- TS of the protolysis BBr3(g) + HI(g) → BBr2I(g) + HBr(g), on the singlet potential energy surface: ωB97X-D3(BJ) length of the forming H–Br bond 1.71 Å, BO_Mayer(H–Br) of the forming bond 0.44
- intermediate of the proton-transfer (protolysis) reaction TiBr4 + N2H4 → Ti(NH2NH)Br3 + HBr in the gas phase, total spin 0, its only reacting bonds being the reactant-side H-N and the product-side Ti-N: ωB97X-D3(BJ) H–Br distance (bond formed in the reaction) 2.09 Å, Mayer bond index of the H-Br bond that the reaction creates 0.29
- the transition state of the gas-phase reaction MoO2Br2 + SiH3NHSiH3 → MoO2(N(SiH3)2)Br + HBr, singlet path; second reactant: a molecular model of an imide bridge; surface modeled: silicon nitride: ωB97X-D3(BJ) length of the forming H–Br bond 1.57 Å, BO_Mayer(H–Br) of the forming bond 0.70
- pre-reaction complex of the gas-phase protolysis NbBr5 + N2H4 → Nb(NH2NH)Br4 + HBr, spin-zero state: ωB97X-D3(BJ) H–Br distance (bond formed in the reaction) 2.67 Å, Mayer bond index of the H-Br bond that the reaction creates 0.03
- the gas-phase protolysis NbBr5 + HI → NbBr4I + HBr: ωB97X-D3(BJ) interatomic distance R(H-Br) of the newly created bond in the second product 1.42 Å, Mayer bond index for the H-Br bond formed in the second product 0.99
- the reactant complex of the gas-phase protolysis NbBr5 + CH3OH → Nb(CH3O)Br4 + HBr, singlet: ωB97X-D3(BJ) H–Br distance (bond formed in the reaction) 2.62 Å, Mayer bond index of the H-Br bond that the reaction creates 0.00
- the reactant complex of the gas-phase protolysis MoO2Br2 + (CH3)2NNH2 → MoO2(CH3N(CH3)NH)Br + HBr, singlet: ωB97X-D3(BJ) H–Br distance (bond formed in the reaction) 2.58 Å, Mayer bond index of the H-Br bond that the reaction creates 0.04
- post-reaction complex of the silylation WBr5 + SiH4 → W(SiH3)Br4 + HBr in the gas phase, spin-1/2 state: ωB97X-D3(BJ) H–Br distance (bond formed in the reaction) 1.43 Å, Mayer bond index of the H-Br bond that the reaction creates 0.93
- transition state of the gas-phase reaction MoO2Br2 + cyclo[NHSiH2NHSiH2] → MoO2(cyclo[NSiH2NHSiH2])Br + HBr, singlet path; second reactant: a molecular model of a silazane ring of two Si; surface modeled: silicon nitride: ωB97X-D3(BJ) length of the forming H–Br bond 1.60 Å, BO_Mayer(H–Br) of the forming bond 0.67
- TS of the protolysis BBr3(g) + CH3OH(g) → BBr2OCH3(g) + HBr(g), on the singlet potential energy surface: ωB97X-D3(BJ) length of the forming H–Br bond 1.72 Å, BO_Mayer(H–Br) of the forming bond 0.52
- TS of the protolysis SiBr4(g) + N2H4(g) → SiBr3NHNH2(g) + HBr(g), on the singlet potential energy surface: ωB97X-D3(BJ) length of the forming H–Br bond 2.01 Å, BO_Mayer(H–Br) of the forming bond 0.30
- gas-phase silylation TS for MoBr4 + SiH4 → Mo(SiH3)Br3 + HBr, on the S = 1 surface: ωB97X-D3(BJ) length of the forming H–Br bond 1.65 Å, BO_Mayer(H–Br) of the forming bond 0.47
- pre-reaction complex of the gas-phase protolysis ScBr3 + HCOOH → Sc(HCOO)Br2 + HBr, spin-zero state: ωB97X-D3(BJ) H–Br distance (bond formed in the reaction) 2.21 Å, Mayer bond index of the H-Br bond that the reaction creates 0.17